Calculated properties

1. monolayer PtS2 on Pt(100): r²SCAN+rVV10 with HSE06 band edges (remark: this method failed a lab check: a barrier's change between two contacts, against spectra) n-type Schottky barrier 1.20 eV, p-type Schottky barrier 1.451 eV